At the r²SCAN level, Ba5As2 (C2/c) shows a unit-cell edge length a of 17.82 angstrom, a unit-cell parameter b of 7.724 angstrom, a c of 8.783 angstrom, a calculated density of 4.630 g/cm3, a nearest-neighbor distance averaged over all atoms of 3.349 angstrom and a β (conventional cell) of 96.90 deg.
According to r²SCAN, substitutional Mg (14-fold site) in A15 elemental chromium (substituted fraction x = 1/32) has a unit-cell edge length a of 4.528 angstrom, an avg. dopant–NN distance (14 neighbors) of 2.664 angstrom and a change in average atomic volume of 1.271 %.
At the r²SCAN level, ordered Mg0.5Zn0.5InSn (Ibam) shows a unit-cell edge length a of 6.176 angstrom, a unit-cell parameter b of 14.53 angstrom, a c of 6.578 angstrom, a calculated density of 6.263 g/cm3, a nearest-neighbor distance averaged over all atoms of 2.922 angstrom and a mean Zn–neighbor distance (12 nearest neighbors) of 3.128 angstrom.
At the r²SCAN level, Cl replacing S (next to 2 Cd and 2 Zn) in Cd3Zn3S2Se4 (Pm) (substituted fraction x = 1/4) shows a unit-cell edge length a of 7.173 angstrom, a unit-cell parameter b of 4.117 angstrom, a c of 10.20 angstrom, an avg. dopant–NN distance (4 neighbors) of 2.659 angstrom and a change in average atomic volume of 2.437 %.
At the r²SCAN level, Sn substituting for As (site 4 of 8) in In5Ga3As8 (Pm) (1 in 16) shows a unit-cell edge length a of 7.312 angstrom, a unit-cell parameter b of 4.201 angstrom, a c of 14.09 angstrom, an avg. dopant–NN distance (4 neighbors) of 2.732 angstrom and a change in average atomic volume of 1.571 %.
At the r²SCAN level, Ag2CrO2 (P-3m1) shows a unit-cell edge length a of 2.941 angstrom and a c of 8.690 angstrom.
According to r²SCAN, Ta substituting for Ti (site 2 of 3) in HfTi3O8 (Cm) (1 in 9) has a unit-cell edge length a of 10.56 angstrom, a unit-cell parameter b of 3.863 angstrom, a c of 7.698 angstrom, an avg. dopant–NN distance (6 neighbors) of 1.988 angstrom and a change in average atomic volume of 1.098 %.
According to r²SCAN, Sn substituting for In (site 1 of 2) in HfTiNi2Cu2In2 (P-4m2) (1 in 8) has a unit-cell edge length a of 4.386 angstrom, a c of 6.217 angstrom, an avg. dopant–NN distance (8 neighbors) of 2.717 angstrom and a change in average atomic volume of -0.003 %.